Simulation summary

Task: estimate the r²SCAN result for DyAl3(BO3)4 [R32].
Answer: bulk-to-shear modulus ratio 2.26, longitudinal sound velocity 8.62 km s⁻¹, transverse elastic wave velocity vt 4.55 km s⁻¹, Debye velocity 5.08 km s⁻¹, ΘD 728 K and lower limit of lattice thermal conductivity 2.3 W/mK

Q: What does r²SCAN give for BaSrRh2In4 [Amm2] (remark: metallic, and in good metals electrons carry most of the heat)?
A: The bulk-to-shear modulus ratio is 2.00, the longitudinal sound velocity is 3.41 km s⁻¹, the transverse elastic wave velocity vt is 1.87 km s⁻¹, the Debye velocity is 2.08 km s⁻¹, the ΘD is 212 K and the lower limit of lattice thermal conductivity is 0.46 W/mK.

Q: What does r²SCAN give for Rb2Pd3US6 [Fmmm, orthorhombic]?
A: The bulk-to-shear modulus ratio is 2.64, the longitudinal sound velocity is 2.98 km s⁻¹, the transverse elastic wave velocity vt is 1.50 km s⁻¹, the Debye velocity is 1.68 km s⁻¹, the ΘD is 170 K and the lower limit of lattice thermal conductivity is 0.38 W/mK.

Q: What does r²SCAN give for CaAuP [P63/mmc] (remark: metallic, and in good metals electrons carry most of the heat)?
A: The bulk-to-shear modulus ratio is 1.98, the longitudinal sound velocity is 4.27 km s⁻¹, the transverse elastic wave velocity vt is 2.35 km s⁻¹, the Debye velocity is 2.62 km s⁻¹, the ΘD is 283 K and the lower limit of lattice thermal conductivity is 0.66 W/mK.

Task: estimate the r²SCAN result for CaBe2Ge2-type HoIr2Si2 (remark: metallic, and in good metals electrons carry most of the heat).
Answer: bulk-to-shear modulus ratio 2.82, longitudinal sound velocity 4.88 km s⁻¹, transverse elastic wave velocity vt 2.39 km s⁻¹, Debye velocity 2.69 km s⁻¹, ΘD 315 K and lower limit of lattice thermal conductivity 0.83 W/mK

Q: What does r²SCAN give for Ta3W2Mo4 [P-3m1, trigonal] (remark: metallic, and in good metals electrons carry most of the heat)?
A: The bulk-to-shear modulus ratio is 2.34, the longitudinal sound velocity is 5.31 km s⁻¹, the transverse elastic wave velocity vt is 2.77 km s⁻¹, the Debye velocity is 3.10 km s⁻¹, the ΘD is 364 K and the lower limit of lattice thermal conductivity is 0.94 W/mK.

Task: estimate the r²SCAN result for Ti2IrPdGa2 [P-6m2, hexagonal] (remark: metallic, and in good metals electrons carry most of the heat).
Answer: bulk-to-shear modulus ratio 3.28, longitudinal sound velocity 4.74 km s⁻¹, transverse elastic wave velocity vt 2.21 km s⁻¹, Debye velocity 2.48 km s⁻¹, ΘD 300 K and lower limit of lattice thermal conductivity 0.84 W/mK

Q: What does r²SCAN give for La3Mg7Rh4 [C2/m] (remark: metallic, and in good metals electrons carry most of the heat)?
A: The bulk-to-shear modulus ratio is 2.85, the longitudinal sound velocity is 4.23 km s⁻¹, the transverse elastic wave velocity vt is 2.07 km s⁻¹, the Debye velocity is 2.32 km s⁻¹, the ΘD is 248 K and the lower limit of lattice thermal conductivity is 0.60 W/mK.

Task: estimate the r2SCAN+U+rVV10 result for C22H34CoN2O20Zn [P-1, triclinic].
Answer: bulk-to-shear modulus ratio 2.47, longitudinal sound velocity 4.97 km s⁻¹, transverse elastic wave velocity vt 2.55 km s⁻¹, Debye velocity 2.86 km s⁻¹, ΘD 414 K and lower limit of lattice thermal conductivity 1.3 W/mK

Q: What does r²SCAN give for LaCu2Si [R-3m] (remark: metallic, and in good metals electrons carry most of the heat)?
A: The bulk-to-shear modulus ratio is 2.24, the longitudinal sound velocity is 4.77 km s⁻¹, the transverse elastic wave velocity vt is 2.53 km s⁻¹, the Debye velocity is 2.82 km s⁻¹, the ΘD is 318 K and the lower limit of lattice thermal conductivity is 0.78 W/mK.

Task: estimate the r²SCAN result for Mg2Pt2Zn3 [C2/m, monoclinic] (remark: metallic, and in good metals electrons carry most of the heat).
Answer: bulk-to-shear modulus ratio 3.12, longitudinal sound velocity 3.83 km s⁻¹, transverse elastic wave velocity vt 1.81 km s⁻¹, Debye velocity 2.04 km s⁻¹, ΘD 239 K and lower limit of lattice thermal conductivity 0.64 W/mK

Task: estimate the r²SCAN result for TlCeP2S6 [P21/c].
Answer: bulk-to-shear modulus ratio 2.29, longitudinal sound velocity 3.24 km s⁻¹, transverse elastic wave velocity vt 1.70 km s⁻¹, Debye velocity 1.90 km s⁻¹, ΘD 195 K and lower limit of lattice thermal conductivity 0.44 W/mK

Q: What does r²SCAN give for Y4Hf3O12 [P-1, triclinic]?
A: The bulk-to-shear modulus ratio is 2.16, the longitudinal sound velocity is 6.24 km s⁻¹, the transverse elastic wave velocity vt is 3.34 km s⁻¹, the Debye velocity is 3.73 km s⁻¹, the ΘD is 472 K and the lower limit of lattice thermal conductivity is 1.3 W/mK.

Task: estimate the r2SCAN+U result for CoCrSbO6 [P42nm, tetragonal].
Answer: bulk-to-shear modulus ratio 2.06, longitudinal sound velocity 7.76 km s⁻¹, transverse elastic wave velocity vt 4.21 km s⁻¹, Debye velocity 4.70 km s⁻¹, ΘD 650 K and lower limit of lattice thermal conductivity 1.9 W/mK

Q: What does r²SCAN give for Sc2AgZn [Pmma, orthorhombic] (remark: metallic, and in good metals electrons carry most of the heat)?
A: The bulk-to-shear modulus ratio is 2.14, the longitudinal sound velocity is 4.92 km s⁻¹, the transverse elastic wave velocity vt is 2.64 km s⁻¹, the Debye velocity is 2.95 km s⁻¹, the ΘD is 328 K and the lower limit of lattice thermal conductivity is 0.79 W/mK.

Task: estimate the r²SCAN result for CuZrSnS4 [Imma, orthorhombic] (remark: metallic, and in good metals electrons carry most of the heat).
Answer: bulk-to-shear modulus ratio 2.22, longitudinal sound velocity 5.08 km s⁻¹, transverse elastic wave velocity vt 2.69 km s⁻¹, Debye velocity 3.01 km s⁻¹, ΘD 324 K and lower limit of lattice thermal conductivity 0.76 W/mK